First-principles data

## InCoIrSc (F-43m), (110) slab, slab thickness = 6.7 Å
vdW-DF results
workfunction: 3.98 eV

## AgScGe (P-6m2)
optPBE-vdW results
remark: doubtful: it includes the strain energy of another functional's geometry
formation energy: -0.44 eV/atom

## TaSe4 (P4/mcc)
HLE17 results
DOS within ~0.4 eV of EF: 0.262 states/eV per atom

## TaHfN2 (P-3m1), (10-10) slab, slab thickness = 5.2 Å
hybrid DFT (HSE06) results
remark: doubtful: it includes the strain energy of another functional's geometry
E_surf: 1.64 J/m²

## NbLaBa2O6 (P21/c), neutral missing Ba atom (VBa), supercell size: 40 atoms
DFT-PBEsol results
largest single-site spin moment (m_max): 0.236 μB

## FeMn2B2 (P4/mbm), S at the B position (SB), S doping level: 25%
DFT-PBEsol results
DOS within ~0.4 eV of EF: 0.869 states/eV per atom
spin polarization around the Fermi energy: 6.31 %
net spin magnetic moment per cell: 8.391 μB
largest single-site spin moment (m_max): 1.612 μB

## ordered Cd0.5Zn0.5In2O4 (R3m), neutral missing In atom (VIn) (4-fold site), supercell size: 28 atoms
DFT (r2SCAN) results
net spin magnetic moment per cell: 3 μB
largest single-site spin moment (m_max): 0.647 μB

## ZnNi2Y3 (P4/mmm), neutral missing Y atom (VY) (next to 8 Ni and 6 Y), relative to the pure elements, supercell of 24 atoms
DFT-PBEsol results
defect formation enthalpy ΔHf: 2.32 eV

## In3SeF7 (P3m1)
OFR2 results
electron effective mass: 0.56 m0

## double perovskite ScBa2SbO6, P at the O position (PO), sublattice concentration 1/24
DFT (r2SCAN) results
ΔE_sub: 7.97 eV

## La2IrAg (R-3m), (11-20) surface, 4.2 Å film
SevenNet-0 (machine-learned potential) results
E_surf: 0.66 J/m²

## Ga3Cd2ZnV (C2/m)
DFT-PBEsol results
DOS within ~0.4 eV of EF: 0.365 states/eV per atom
GH: 52.09 GPa
Young's modulus (Voigt–Reuss–Hill average): 131.8 GPa
highest Γ-point phonon frequency of the simulation cell: 256.5 cm^-1
ν (Hill average): 0.265
polycrystalline longitudinal sound velocity: 4.655 km s⁻¹

## IrRb4O4 (I4/m)
r2SCAN+D3(BJ)-ATM results
remark: not the ground state; doubtful: it includes the strain energy of another functional's geometry
formation energy: -1.37 eV/atom

## AuZr (P4/mmm), (110) slab, slab thickness = 10.7 Å
hybrid DFT (HSE06) results
remark: doubtful: it includes the strain energy of another functional's geometry
E_surf: 1.47 J/m²

## SnSTe (P21/m)
r2SCAN+rVV10 results
DOS within ~0.4 eV of EF: 0.254 states/eV per atom

## In2ZnNiRh4 (P4/mmm), neutral missing In atom (VIn) (site 1 of 2), relative to the pure elements, supercell of 32 atoms
MACE-MPA-0 (machine-learned potential) results
defect formation enthalpy ΔHf: 3.06 eV

## PtMg2SrGe (I4mm)
DFT-PBEsol results
cell volume per atom: 22.1 Å³/atom

## CrAl3 (P63/mmc), (0001) surface, 6.8 Å film
DFT (r2SCAN) results
DOS within ~0.2 eV of EF: 0.456 states/eV per atom
spin polarization around the Fermi energy: -36.56 %
largest single-site spin moment (m_max): 3.421 μB

## Sn2Ca6NF (Fm-3m), neutral Ca self-interstitial (Ca_{i}), supercell size: 30 atoms
hybrid DFT (HSE06) results
remark: doubtful: the moment doesn't fit the electron count, so bands are partly filled on this k-mesh
theoretical largest energy gap near the Fermi level: 0.390 eV
theoretical E_LUMO − E_HOMO: 0.000 eV
net spin magnetic moment per cell: 1 μB
largest single-site spin moment (m_max): 0.110 μB

## Zr2Ti3Ni2 (C2/m), (110) surface, 14.3 Å film
vdW-DF3-opt2 results
workfunction: 4.08 eV

## Ga2MgO4 (R3m)
DFT (r2SCAN) results
cell volume per atom: 10.2 Å³/atom

## Al8HfSc3 (Cm), neutral missing Al atom (VAl) (site 4 of 4), relative to the pure elements, supercell of 36 atoms
MS-PBEl results
remark: doubtful: it includes the strain energy of another functional's geometry
defect formation enthalpy ΔHf: 1.94 eV

## Y3Rh8Ga (Cm), neutral Y vacancy (next to 3 Ga, 12 Rh and 1 Y), 36-atom cell, from the pure elements
DFT (r2SCAN) results
remark: doubtful: it includes the strain energy of another functional's geometry
defect formation enthalpy ΔHf: 2.74 eV

## Cu2SeTe (I-42d)
DFT-PBEsol results
cell volume per atom: 21.9 Å³/atom

## In5As4Sb (Imm2)
DFT (r2SCAN) results
lattice parameter along the a axis: 4.386 Å
cell parameter along the b axis: 21.93 Å
unit cell dimension c: 6.190 Å
crystallographic density Dx: 5.554 g cm⁻³
average nearest-neighbor distance: 2.662 Å
shortest interatomic distance: 2.643 Å

## Au2Ag3 (Fdd2)
EAM (force field) results
remark: without LO-TO splitting
highest phonon wavenumber at q = 0 (without LO–TO splitting): 174 cm^-1

## Ba2ScRuO6 (Fm-3m), neutral Sc interstitial, 30-atom cell
r2SCANh results
remark: not the ground state
theoretical E_LUMO − E_HOMO: 0.639 eV
net spin magnetic moment per cell: 6 μB
largest single-site spin moment (m_max): 1.738 μB

## Ni2Cu2Fe2Pd (P-1)
DFT (r2SCAN) results
cell volume per atom: 12.0 Å³/atom

## BiSn2Ag12Sb (I4/mmm)
DFT-PBEsol results
formation energy: 0.00 eV/atom

## Mn2Pd3Co4 (C2/m)
DFT-PBEsol results
Pd–neighbour distance averaged over the 12 closest atoms: 2.639 Å

## MoW2Ta3 (Pm), neutral missing Ta atom (VTa) (next to 4 Mo, 4 Ta and 6 W), supercell size: 36 atoms
DFT (r2SCAN) results
largest host-atom relaxation distance: 0.146 Å

## LaPtI (P-3m1)
rVV10 results
hole effective mass mh* harmonically averaged over directions: 0.537 m0
GH: 11.38 GPa
Young's modulus (Voigt–Reuss–Hill average): 30.60 GPa
elastic stiffness coefficient c11: 56.45 GPa
elastic stiffness coefficient c12: 29.42 GPa